Relaxed structures from a DFT study of an O vacancy holding one H in amorphous In-Sn-Zn oxide (In:Sn:Zn = 4:1:1)

They can include metastable forms and reference structures, such as a clean host or a free molecule. Learned potentials proposed many of the starting structures, and made any amorphous part.

A periodic cell (HIn40O89Sn10Zn10, charge +1), relaxed in HSE06:
150
Lattice="12.444 0 0 0 12.444 0 0 0 12.444" pbc="T T T"
O 10.316 8.804 0.225
In 3.736 11.363 0.228
In 0.375 1.85 0.441
O 6.041 7.389 0.46
In 11.604 10.612 0.639
In 7.085 3.143 0.835
O 0.612 6.73 0.757
O 3.685 9.373 0.785
O 11.334 0.265 0.964
O 7.311 10.522 1.033
In 1.52 4.895 1.132
In 4.853 5.652 1.052
O 9.894 5.711 1.119
Zn 10.443 3.851 1.151
In 7.944 6.444 1.165
In 2.124 8.084 1.188
O 8.981 2.577 1.382
O 0.895 9.87 1.438
In 5.652 9.2 1.475
Zn 8.952 9.581 1.581
In 3.887 1.851 1.679
O 12.296 3.518 1.7
O 3.481 3.946 1.807
In 6.848 0.009 1.941
O 1.843 1.264 1.863
O 4.97 11.521 1.915
O 5.956 1.9 1.994
O 6.748 4.922 2.064
O 3.6 6.821 2.148
O 7.86 8.144 2.361
O 10.469 10.366 2.539
O 8.708 0.219 2.884
Zn 10.674 12.405 2.901
Zn 8.744 2.197 3.242
O 1.293 5.161 3.24
O 1.76 8.083 3.424
Sn 0.935 9.928 3.483
O 2.523 11.196 3.498
O 5.492 9.257 3.599
O 12.348 0.119 3.843
Sn 1.83 0.654 3.772
O 3.86 1.077 3.761
In 12.302 3.658 3.794
O 10.413 2.899 3.912
In 3.075 4.265 3.916
In 4.555 11.257 3.99
O 5.709 6.626 4.131
In 3.773 7.572 4.107
Zn 10.371 9.238 4.147
O 6.417 12.382 4.203
O 8.242 6.238 4.323
Sn 7.137 8.08 4.289
O 5.001 3.756 4.393
Sn 6.681 4.868 4.415
O 1.629 2.657 4.53
Zn 0.651 6.644 4.464
O 7.551 3.002 4.574
O 8.485 9.579 4.665
In 5.599 1.824 4.84
O 11.203 7.605 4.756
In 8.274 11.659 4.824
O 9.97 0.278 5.215
O 3.103 5.869 5.232
O 11.85 5.072 5.262
H 12.19 9.943 5.307
In 9.949 5.943 5.379
O 3.495 9.075 5.555
O 1.562 0.17 5.833
In 9.998 2.308 5.84
O 11.454 10.111 5.937
In 11.858 12.256 5.959
O 4.703 11.564 6.134
O 6.511 8.265 6.254
O 11.984 2.026 6.424
O 1.124 7.11 6.449
O 6.834 5.053 6.51
Zn 5.067 9.589 6.529
Sn 1.501 2.204 6.614
O 9.651 4.246 6.648
O 3.461 1.912 6.659
O 6.133 1.831 6.905
In 11.552 8.102 6.852
O 9.463 7.776 6.966
O 8.013 11.435 6.952
In 2.24 8.729 7.148
O 1.331 4.086 7.218
Zn 11.754 4.433 7.228
Sn 2.558 5.679 7.166
In 3.051 12.233 7.273
O 8.902 1.688 7.544
In 7.742 3.429 7.458
O 4.28 4.778 7.583
In 7.924 9.269 7.607
In 5.734 6.439 7.672
In 6.165 12.284 7.686
O 3.653 7.307 7.932
O 11.359 6.212 8.047
O 11.215 12.211 7.972
In 4.566 2.83 8.16
O 5.919 10.191 8.203
O 2.671 10.387 8.309
O 1.522 1.042 8.383
O 0.384 8.81 8.383
Sn 9.265 12.314 8.462
In 9.352 6.627 8.746
O 7.411 7.51 8.752
O 4.37 0.224 8.917
O 9.397 10.274 8.89
O 11.855 3.254 9.095
O 6.423 3.087 9.25
O 8.682 4.7 9.205
O 1.838 5.741 9.222
In 12.001 1.119 9.325
In 0.105 6.993 9.635
O 7.447 12.365 9.551
In 4.433 10.436 9.686
O 3.176 2.958 9.811
O 5.564 5.923 9.798
O 9.946 1.071 10.042
In 1.183 9.986 10.018
In 1.115 3.961 10.07
O 10.499 7.715 10.21
In 2.752 0.913 10.347
In 3.369 6.933 10.255
Zn 7.38 1.674 10.369
In 10.237 3.791 10.381
O 4.668 8.499 10.361
Sn 6.946 4.651 10.505
Sn 9.952 9.588 10.713
In 6.549 7.731 10.762
O 1.591 8.074 10.753
O 2.672 11.206 10.829
O 11.723 5.384 10.893
O 0.756 1.029 11.001
O 7.891 9.326 10.96
O 11.844 10.378 10.968
O 8.161 3.228 11.326
O 5.455 11.052 11.394
Zn 3.698 3.822 11.476
O 7.887 6.155 11.465
Sn 7.401 11.219 11.485
O 9.432 11.293 11.772
O 10.953 2.716 11.976
O 1.667 3.499 12.008
O 5.615 4.063 12.037
O 3.332 5.715 11.959
O 3.756 0.989 12.224
In 9.699 1.012 12.241
O 7.517 0.688 12.257
In 11.142 6.845 12.394
